rhombohedral Sc₄PtAg₂Ga [R3̄m]; r2SCAN meta-GGA; elastic constant C33: 180.9 GPa; elastic constant C44: 37.12 GPa; Poisson's ratio (Hill average): 0.331; longitudinal speed of sound in a polycrystal: 4.611 km/s; transverse speed of sound in a polycrystal: 2.318 km/s; elastic Debye temperature: 290.1 K
tetragonal K₂TiWN₄ [I4̄]; PBEsol0+SOC; elastic constant C33: 84.39 GPa; elastic constant C44: 25.98 GPa; Poisson's ratio (Hill average): 0.296; longitudinal speed of sound in a polycrystal: 4.802 km/s; transverse speed of sound in a polycrystal: 2.585 km/s; elastic Debye temperature: 334.7 K
hexagonal Zr₄HfSiN₂ [P6̄m2], lattice fixed to that of Ti₄HfSiN₂; r2SCAN meta-GGA; elastic constant C33: 487.8 GPa; elastic constant C44: 119.0 GPa; Poisson's ratio (Hill average): 0.343; longitudinal speed of sound in a polycrystal: 6.982 km/s; transverse speed of sound in a polycrystal: 3.410 km/s; elastic Debye temperature: 478.9 K
trigonal BeMn₂Se₂Te [P3m1]; r2SCAN meta-GGA (remark: not the ground state); elastic constant C33: 102.8 GPa; elastic constant C44: 12.98 GPa; largest spin moment on one atom: 4.464 μB; Poisson's ratio (Hill average): 0.355; longitudinal speed of sound in a polycrystal: 4.186 km/s; transverse speed of sound in a polycrystal: 1.986 km/s
trigonal Ba₂CdS₃ [P3̄m1]; r2SCAN meta-GGA; elastic constant C33: 79.35 GPa; elastic constant C44: 25.44 GPa; Poisson's ratio (Hill average): 0.381; longitudinal speed of sound in a polycrystal: 3.870 km/s; transverse speed of sound in a polycrystal: 1.699 km/s; elastic Debye temperature: 187.7 K
4H-SiC [P6₃mc]; DFT (PBEsol); elastic constant C33: 545.8 GPa; elastic constant C44: 157.0 GPa; Poisson's ratio (Hill average): 0.172; Vickers hardness (empirical estimate): 28.09 GPa; longitudinal speed of sound in a polycrystal: 12.09 km/s; transverse speed of sound in a polycrystal: 7.605 km/s [observed: C33 = 547 GPa (4H, 298 K, Brillouin scattering), C44 = 169 GPa (hexagonal (4H, 6H), single crystal, one value given for both 4H and 6H), Poisson's ratio = 0.14 (4H, single crystal, 298 K), Knoop hardness = 23.98 GPa (4-layer polytype, ceramic, 300 g load, mixed 4H/6H, powder with 1.69 wt% O), longitudinal speed of sound = 13.5 km/s (4H); SiC (phase not stated): transverse speed of sound = 7640 m/s (ceramic, density 3.1 g/cm3, acoustic microscopy pulse echo)]
CdTe [R3m]; r2SCAN meta-GGA; elastic constant C33: 68.60 GPa; elastic constant C44: 11.75 GPa; Poisson's ratio (Hill average): 0.346; longitudinal speed of sound in a polycrystal: 3.221 km/s; transverse speed of sound in a polycrystal: 1.565 km/s; elastic Debye temperature: 159.6 K [observed: CdTe (F-43m): Poisson's ratio = 0.4; CdTe (phase not stated): Debye temperature = 158 K (low-temperature limit); CdTe (zincblende, F-43m): longitudinal speed of sound = 3.4 km/s (300 K), transverse speed of sound = 1.7 km/s (300 K)]
W2NbGe2 [P4/mbm]; DFT (PBEsol); elastic constant C33: 295.2 GPa; elastic constant C44: 128.6 GPa; Poisson's ratio (Hill average): 0.350; longitudinal speed of sound in a polycrystal: 4.931 km/s; transverse speed of sound in a polycrystal: 2.366 km/s; elastic Debye temperature: 316.7 K
hexagonal Ba₄PdCuZn₂ [P6̄m2]; r²SCAN+D3(BJ); elastic constant C33: 20.55 GPa; elastic constant C44: 3.38 GPa; Poisson's ratio (Hill average): 0.350; longitudinal speed of sound in a polycrystal: 2.283 km/s; transverse speed of sound in a polycrystal: 1.095 km/s; elastic Debye temperature: 110.0 K
rhombohedral InRhF₆ [R3̄]; DFT-LDA; elastic constant C33: 105.9 GPa; elastic constant C44: 48.67 GPa; Poisson's ratio (Hill average): 0.321; longitudinal speed of sound in a polycrystal: 4.336 km/s; transverse speed of sound in a polycrystal: 2.225 km/s; elastic Debye temperature: 324.6 K
tetragonal Ca₂Ir₄ZnSi₃ [P4̄m2]; DFT (PBEsol); elastic constant C33: 230.6 GPa; elastic constant C44: 48.50 GPa; Poisson's ratio (Hill average): 0.345; longitudinal speed of sound in a polycrystal: 4.883 km/s; transverse speed of sound in a polycrystal: 2.374 km/s; elastic Debye temperature: 310.8 K
La2Y2In2O [I4/mmm]; r2SCAN meta-GGA; elastic constant C33: 100.5 GPa; elastic constant C44: 27.47 GPa; Poisson's ratio (Hill average): 0.248; longitudinal speed of sound in a polycrystal: 4.299 km/s; transverse speed of sound in a polycrystal: 2.487 km/s; elastic Debye temperature: 272.3 K
rhombohedral Fe₂OsB₃ [R32]; r2SCAN meta-GGA; elastic constant C33: 699.4 GPa; elastic constant C44: 206.3 GPa; Poisson's ratio (Hill average): 0.254; longitudinal speed of sound in a polycrystal: 7.414 km/s; transverse speed of sound in a polycrystal: 4.257 km/s; elastic Debye temperature: 679.6 K
Hf3Ti3CoSeS [P-6]; HSE06 hybrid DFT; elastic constant C33: 265.1 GPa; elastic constant C44: 111.0 GPa; Poisson's ratio (Hill average): 0.252; longitudinal speed of sound in a polycrystal: 5.340 km/s; transverse speed of sound in a polycrystal: 3.077 km/s; elastic Debye temperature: 401.6 K
Nb2MoSi2 [P4/mbm]; HSE06 hybrid DFT; elastic constant C33: 322.4 GPa; elastic constant C44: 162.4 GPa; Poisson's ratio (Hill average): 0.246; longitudinal speed of sound in a polycrystal: 7.433 km/s; transverse speed of sound in a polycrystal: 4.315 km/s; elastic Debye temperature: 576.3 K
hexagonal K₂CeF₆ [P6̄2m]; r2SCAN meta-GGA; elastic constant C33: 125.8 GPa; elastic constant C44: 17.63 GPa; Poisson's ratio (Hill average): 0.307; longitudinal speed of sound in a polycrystal: 4.482 km/s; transverse speed of sound in a polycrystal: 2.366 km/s; elastic Debye temperature: 318.2 K
tetragonal Ba₂GaNbO₆ [P4/mmm]; DFT (PBEsol); elastic constant C33: 222.9 GPa; elastic constant C44: 104.6 GPa; Poisson's ratio (Hill average): 0.243; longitudinal speed of sound in a polycrystal: 6.568 km/s; transverse speed of sound in a polycrystal: 3.829 km/s; elastic Debye temperature: 536.6 K
tetragonal V₃Mn₂Al [P4/mmm]; DFT (PBEsol); elastic constant C33: 258.2 GPa; elastic constant C44: 100.8 GPa; Poisson's ratio (Hill average): 0.291; longitudinal speed of sound in a polycrystal: 7.209 km/s; transverse speed of sound in a polycrystal: 3.914 km/s; elastic Debye temperature: 563.9 K
rhombohedral Mg₄PdZn₂ [R3̄m]; r2SCAN meta-GGA; elastic constant C33: 109.4 GPa; elastic constant C44: 22.18 GPa; Poisson's ratio (Hill average): 0.310; longitudinal speed of sound in a polycrystal: 4.576 km/s; transverse speed of sound in a polycrystal: 2.401 km/s; elastic Debye temperature: 302.5 K
tetragonal Ru₂NiPdSi₂ [P4/mmm]; r2SCAN meta-GGA; elastic constant C33: 337.4 GPa; elastic constant C44: 98.91 GPa; Poisson's ratio (Hill average): 0.316; longitudinal speed of sound in a polycrystal: 6.076 km/s; transverse speed of sound in a polycrystal: 3.153 km/s; elastic Debye temperature: 450.2 K
tetragonal LuNb₂Al₄ [I4/mmm]; HSE06 hybrid DFT; elastic constant C33: 252.6 GPa; elastic constant C44: 86.11 GPa; Poisson's ratio (Hill average): 0.214; longitudinal speed of sound in a polycrystal: 6.279 km/s; transverse speed of sound in a polycrystal: 3.785 km/s; elastic Debye temperature: 474.1 K
tetragonal Ba₂Al₂O₅ [P4/mmm]; r2SCAN meta-GGA; elastic constant C33: 263.9 GPa; elastic constant C44: 87.06 GPa; Poisson's ratio (Hill average): 0.263
tetragonal Mn₂Fe₃Co₅ [P4/mmm]; DFT (PBEsol); elastic constant C33: 343.6 GPa; elastic constant C44: 190.4 GPa; largest spin moment on one atom: 2.111 μB; Poisson's ratio (Hill average): 0.215; longitudinal speed of sound in a polycrystal: 6.602 km/s; transverse speed of sound in a polycrystal: 3.978 km/s
tetragonal TiNi₄S₄ [I4̄2m]; r2SCAN meta-GGA; elastic constant C33: 157.1 GPa; elastic constant C44: 41.95 GPa; Poisson's ratio (Hill average): 0.351; longitudinal speed of sound in a polycrystal: 5.831 km/s; transverse speed of sound in a polycrystal: 2.791 km/s; elastic Debye temperature: 374.8 K